DFT results

formula & space group & method & remark & formation energy referenced to the I4/mmm phases of RhPt2Cu5 and RhPt2Ni5 [meV/atom] \\
\hline
Ni3Cu2Pt2Rh & C2/m & AM05 & doubtful: it includes the strain energy of another functional's geometry & -9.183 \\